DFT results

1. Ca3Ti8SnF40 [Cm]: PBE0 mass per unit volume 2.73 g/cm³
2. NaSr2Ge3O8(OH) [P-1]: r2SCAN mass per unit volume 4.08 g/cm³, E_hull (compound itself excluded from the hull) 10 meV/atom, cohesive energy (E_coh) 4.98 eV/atom
3. PdZnIn [Cmcm]: r2SCAN+rVV10 mass per unit volume 9.34 g/cm³, E_hull (compound itself excluded from the hull) 28 meV/atom, cohesive energy (E_coh) 3.38 eV/atom, density of states at the Fermi energy 0.27 per eV per atom
4. WAl [Fd-3m]: r2SCAN mass per unit volume 11.64 g/cm³, E_hull (compound itself excluded from the hull) 78 meV/atom, cohesive energy (E_coh) 5.85 eV/atom, density of states at the Fermi energy 0.18 per eV per atom
5. TaNi2Ru [Cmcm]: r2SCAN mass per unit volume 12.88 g/cm³, E_hull (compound itself excluded from the hull) -1 meV/atom, cohesive energy (E_coh) 6.21 eV/atom, density of states at the Fermi energy 0.63 per eV per atom
6. BaPt3Ga5 [Cmcm]: r2SCAN mass per unit volume 10.15 g/cm³, E_hull (compound itself excluded from the hull) 26 meV/atom, cohesive energy (E_coh) 4.42 eV/atom, density of states at the Fermi energy 0.37 per eV per atom
7. YCuIn [P-62m]: r2SCAN mass per unit volume 7.07 g/cm³, E_hull (compound itself excluded from the hull) -37 meV/atom, cohesive energy (E_coh) 3.97 eV/atom, density of states at the Fermi energy 0.37 per eV per atom
8. Y3Sb2S [P-3m1]: r2SCAN mass per unit volume 5.59 g/cm³, E_hull (compound itself excluded from the hull) 39 meV/atom, cohesive energy (E_coh) 5.05 eV/atom, density of states at the Fermi energy 0.27 per eV per atom